formula & case & method & remark & initial-state Zn 1s core-level binding energy shift relative to the Zn average in the defect-free film [eV] & initial-state zinc 1s core-electron binding energy minus that of the same atom without the defect [eV] \\
\hline
amorphous InGaZnO$_{4}$ with a low mass density of 4.75 g cm⁻³ & Zn atom (bonded to 4 O; 3.26 Å from the defect) at an O vacancy (charge 0; the missing O was bonded to 2 In, 1 Ga and 1 Zn; nearest metals Ga at 2.0 Å, Zn at 2.5 Å, In at 2.6 Å, In at 2.9 Å and Zn at 3.3 Å) & r2SCAN & not checked against measurements; a learned potential made the glass; with the core hole its sign may differ & 0.37 & 0.00 \\